DFT results

extra B atom at an interstitial site near the SiO₂/Si₃N₄ interface, 1.1 Å into the amorphous Si3N4 from interface 2, bonded to 1 N + 2 O at charge +3, bonded to 1 N + 1 O + 1 Si at charge -1; r2SCAN (remark: one site in one model; includes a wider rearrangement of the stack; not converged with the cell's size; the same calculation in HSE06 missed its lab check); effective correlation energy U (charge 0): -1.64 eV
a Ge vacancy near the interface of GeO2 on Ge(001), 5.1 Å into the Ge from interface 1, at a site bonded to 4 Ge; r2SCAN (remark: one site in one model; a nearby site is lower; a lower state of another sort isn't counted; not converged with the cell's size; the same calculation in HSE06 missed its lab check); effective correlation energy U (charge -3): 0.17 eV
gallium vacancy near the interface of SiO₂ with the two polar faces of Al₀.₂₅Ga₀.₇₅N, 5.8 Å into the Al0.25Ga0.75N from interface 1, the metal face, (0001), of Al0.25Ga0.75N against SiO2, at a site bonded to 4 N; HSE06 (remark: one site in one model; not converged with the cell's size; an unsure charge correction; a broken-symmetry spin state; this method missed its lab check); effective correlation energy U (charge -1): 0.63 eV
interstitial O near the interface of amorphous ZrO2 on amorphous Al2O3, 0.2 Å into the amorphous Al2O3 from interface 2, bonded to 1 Al + 1 O + 2 Zr at charge 0, bonded to 2 Al + 1 Zr at charge -2; TASK (remark: one site in one model; the defect moves or rebonds away from this site; not converged with the cell's size; its depth differs with its charge; the same calculation in HSE06 missed its lab check); effective correlation energy U (charge -1): -0.39 eV
Ga vacancy near the pseudomorphic Al₀.₂₅Ga₀.₇₅N/GaN(0001) interface, 1.0 Å into the Al0.25Ga0.75N from interface 2, the N face, (000-1), of GaN against Al0.25Ga0.75N, at a site bonded to 4 N; TASK (remark: one site in one model; a broken-symmetry spin state; the same calculation in HSE06 missed its lab check); effective correlation energy U (charge 0): 0.86 eV
interstitial O near the interface of amorphous HfO2 on amorphous SiO2, 3.4 Å into the amorphous HfO2 from interface 2, bonded to 2 O at charge +2, bonded to 4 Hf at charge -2; HISS (remark: one site in one model; not converged with the cell's size; its depth differs with its charge; the same calculation in HSE06 missed its lab check); effective correlation energy U (charge +1): -1.24 eV
O interstitial near the SiO₂/4H-SiC(11̄00) interface, 0.0 Å into the 4H-SiC from interface 2, bonded to 1 C + 1 Si at charge +1, bonded to 2 Si at charge -2; TASK (remark: one site in one model; its rebonding leaves an atom further out short of a bond; its depth differs with its charge; the same calculation in HSE06 missed its lab check); effective correlation energy U (charge 0): 1.87 eV
In vacancy near the interface of HfO₂ on an In-terminated InAs(001) surface, 1.0 Å into the InAs from interface 2, the lower cation-terminated (001) face of InAs against HfO2, at a site bonded to 2 As + 2 O; TASK (remark: one site in one model; the defect moves or rebonds away from this site; includes a wider rearrangement of the stack; the same calculation in HSE06 missed its lab check); effective correlation energy U (charge -1): 0.62 eV; effective correlation energy U (charge -2): -0.71 eV
missing arsenic atom near the interface of In₀.₅Ga₀.₅As coherently grown on InP(001), 3.7 Å into the In0.5Ga0.5As from interface 1, at a site bonded to 2 Ga + 2 In; HISS (remark: one site in one model; the same calculation in HSE06 missed its lab check); effective correlation energy U (charge +2): -0.58 eV; effective correlation energy U (charge +1): 1.35 eV
V_Si near the interface of HfO₂/SiO₂ on Si(110), 2.8 Å into the Si from interface 1, the upper (110) face of Si against SiO2, at a site bonded to 4 Si; TASK (remark: one site in one model; includes a wider rearrangement of the stack; the same calculation in HSE06 missed its lab check); effective correlation energy U (charge 0): 2.11 eV
an N vacancy near the interface of SiO2 on GaN(1-100), 1.7 Å into the GaN from interface 1, at a site bonded to 4 Ga; HISS (remark: one site in one model; the defect moves or rebonds away from this site; its rebonding leaves an atom further out short of a bond; the same calculation in HSE06 missed its lab check); effective correlation energy U (charge +1): 4.03 eV
interstitial H near the interface of amorphous Al2O3 on amorphous SiO2, 0.7 Å into the amorphous SiO2 from interface 1, bonded to 1 O at charge +1, bonded to 2 Al at charge -1; TASK (remark: one site in one model; its depth differs with its charge; the same calculation in HSE06 missed its lab check); effective correlation energy U (charge 0): -3.36 eV
a P vacancy near the interface of Al2O3 on In-terminated InP(001), 2.0 Å into the InP from interface 1, the upper cation-terminated (001) face of InP against Al2O3, at a site bonded to 4 In; HSE06 (remark: one site in one model; includes a wider rearrangement of the stack; a charge may be bound only by the small cell; this method missed its lab check); effective correlation energy U (charge +1): 1.80 eV
vacant Si site near the interface between a SiO₂ overlayer and Si₀.₇₅Ge₀.₂₅(110) constrained to the in-plane lattice of Si, 8.7 Å into the Si0.75Ge0.25 from interface 1, at a site bonded to 4 Si; r2SCAN (remark: one site in one model; the defect moves or rebonds away from this site; a nearby site is lower; a lower state of another sort isn't counted; its rebonding leaves an atom further out short of a bond; not converged with the cell's size; the same calculation in HSE06 missed its lab check); effective correlation energy U (charge -2): 0.81 eV; effective correlation energy U (charge -3): -0.03 eV
extra O atom at an interstitial site near the amorphous Al₂O₃/amorphous InGaZn₄O₇ interface, 6.7 Å into the amorphous InGaZn4O7 from interface 1, bonded to 2 O at charge +2, bonded to 1 Ga + 1 In + 2 Zn at charge -2; TASK (remark: one site in one model; the same calculation in HSE06 missed its lab check); effective correlation energy U (charge +1): 0.41 eV; effective correlation energy U (charge 0): 0.44 eV; effective correlation energy U (charge -1): -0.16 eV
Ga vacancy near the pseudomorphic Al₀.₅Ga₀.₅N/GaN(0001) interface, 1.0 Å into the Al0.5Ga0.5N from interface 2, the N face, (000-1), of GaN against Al0.5Ga0.5N, at a site bonded to 4 N; HSE06 (remark: one site in one model; the defect moves or rebonds away from this site; this method missed its lab check); effective correlation energy U (charge +3): 0.98 eV
extra O atom at an interstitial site near the amorphous ZrO₂/amorphous SiO₂ interface, 0.4 Å into the amorphous ZrO2 from interface 1, bonded to 1 O + 1 Zr at charge +2, bonded to 1 Si + 1 Zr at charge -2; HISS (remark: one site in one model; includes a wider rearrangement of the stack; not converged with the cell's size; the same calculation in HSE06 missed its lab check); effective correlation energy U (charge +1): 0.74 eV; effective correlation energy U (charge 0): 0.38 eV; effective correlation energy U (charge -1): -0.48 eV
Mg on Al's site near the interface of amorphous Al2O3 on amorphous InGaZnO4, 0.5 Å into the amorphous Al2O3 from interface 2, at a site bonded to 4 O; HSE06 (remark: one site in one model; involves a charge at which the stack's own anions bond to each other; not converged with the cell's size; this method missed its lab check); effective correlation energy U (charge 0): -0.07 eV
Ge vacancy near the SiO₂/relaxed Si₀.₂₅Ge₀.₇₅(001) interface, 9.0 Å into the Si0.25Ge0.75 from interface 2, at a site bonded to 3 Ge + 1 Si; HSE06 (remark: one site in one model; not converged with the cell's size; this method missed its lab check); effective correlation energy U (charge -3): 0.33 eV
interstitial Si near the interface of Si4O5N2 on Si(001), 4.4 Å into the amorphous Si4O5N2 from interface 1, bonded to 1 N + 1 O at charge +2, bonded to 1 H + 1 N + 1 O + 1 Si at charge 0; HISS (remark: one site in one model; the defect moves or rebonds away from this site; the same calculation in HSE06 missed its lab check); effective correlation energy U (charge +1): -0.92 eV
V_Al near the Si₃N₄/Al₀.₂₅Ga₀.₇₅N interface on the polar faces of Al₀.₂₅Ga₀.₇₅N, 1.4 Å into the Al0.25Ga0.75N from interface 2, the N face, (000-1), of Al0.25Ga0.75N against Si3N4, at a site bonded to 4 N; TASK (remark: one site in one model; includes a wider rearrangement of the stack; not converged with the cell's size; a broken-symmetry spin state; the same calculation in HSE06 missed its lab check); effective correlation energy U (charge -1): -0.59 eV
an O vacancy near the interface of ZrO2/SiO2 on Si(001), 0.8 Å into the amorphous SiO2 from interface 3, the second interface of SiO2 with ZrO2, at a site bonded to 1 Si + 2 Zr; TASK (remark: one site in one model; a nearby site is lower; a lower state of another sort isn't counted; not converged with the cell's size; the same calculation in HSE06 missed its lab check); effective correlation energy U (charge +1): -0.11 eV
Si_Hf near the a-HfO₂/a-InGaZn₄O₇ interface, 2.5 Å into the amorphous HfO2 from interface 1, at a site bonded to 7 O; HSE06 (remark: one site in one model; includes a wider rearrangement of the stack; involves a charge at which the stack's own anions bond to each other; not converged with the cell's size; this method missed its lab check); effective correlation energy U (charge +1): -0.53 eV
aluminum vacancy near the Al₂O₃/Al₀.₂₅Ga₀.₇₅N(0001) interface, 6.0 Å into the Al0.25Ga0.75N from interface 1, the Ga face, (0001), of Al0.25Ga0.75N against Al2O3, at a site bonded to 4 N; HSE06 (remark: one site in one model; the defect moves or rebonds away from this site; this method missed its lab check); effective correlation energy U (charge +3): 0.96 eV
O interstitial near the Al₂O₃/4H-SiC(0001) interface, 5.2 Å into the amorphous Al2O3 from interface 2, the C face, (000-1), of 4H-SiC against Al2O3, bonded to 2 Al at charge 0, bonded to 3 Al at charge -2; HISS (remark: one site in one model; the defect moves or rebonds away from this site; its depth differs with its charge; the same calculation in HSE06 missed its lab check); effective correlation energy U (charge -1): -1.86 eV
interstitial H in the Si₂N₂O/Si(001) interface region, 1.3 Å into the Si from interface 2, bonded to 2 Si at charge +1, bonded to 1 Si at charge -1; HSE06 (remark: one site in one model; this method missed its lab check); effective correlation energy U (charge 0): 0.10 eV
near-interface Ga vacancy, HfO₂ on (110) GaAs, 1.1 Å into the GaAs from interface 2, the lower (110) face of GaAs against HfO2, at a site bonded to 3 As + 1 O; HISS (remark: one site in one model; the defect moves or rebonds away from this site; the same calculation in HSE06 missed its lab check); effective correlation energy U (charge 0): 0.33 eV
interstitial H defect in the near-interface region of an amorphous SiO₂/monolayer MoS₂ stack, 0.4 Å into the monolayer MoS2 from interface 2, bonded to 1 O at charge +1, bonded to 1 S at charge -1; HISS (remark: one site in one model; not converged with the cell's size; its depth differs with its charge; the same calculation in HSE06 missed its lab check); effective correlation energy U (charge 0): 0.33 eV
interstitial H in the SiO₂/Si(111) interface region, 0.1 Å into the amorphous SiO2 from interface 1, bonded to 2 Si at charge +1, bonded to 1 Si at charge -1; HISS (remark: one site in one model; the same calculation in HSE06 missed its lab check); effective correlation energy U (charge 0): 0.14 eV
near-interface Ga vacancy, Al₂O₃ on (110) In₀.₅Ga₀.₅As, 9.1 Å into the In0.5Ga0.5As from interface 2, the lower (110) face of In0.5Ga0.5As against Al2O3, at a site bonded to 4 As; HSE06 (remark: one site in one model; the defect moves or rebonds away from this site; this method missed its lab check); effective correlation energy U (charge +2): -0.58 eV; effective correlation energy U (charge +1): 1.30 eV; effective correlation energy U (charge 0): -0.24 eV; effective correlation energy U (charge -1): -0.34 eV
N_O near the a-HfO₂/a-InGa₃Zn₂O₈ interface, 0.6 Å into the amorphous InGa3Zn2O8 from interface 1, at a site bonded to 1 Ga + 1 Hf + 1 Zn; TASK (remark: one site in one model; includes a wider rearrangement of the stack; not converged with the cell's size; the same calculation in HSE06 missed its lab check); effective correlation energy U (charge +3): 0.37 eV; effective correlation energy U (charge +2): 0.29 eV; effective correlation energy U (charge +1): 0.00 eV; effective correlation energy U (charge 0): -0.36 eV
interstitial O near the interface of amorphous HfO2 on amorphous In2O3, 2.5 Å into the amorphous HfO2 from interface 1, bonded to 2 Hf + 1 O at charge +2, bonded to 3 Hf at charge -2; HISS (remark: one site in one model; its depth differs with its charge; the same calculation in HSE06 missed its lab check); effective correlation energy U (charge +1): -1.13 eV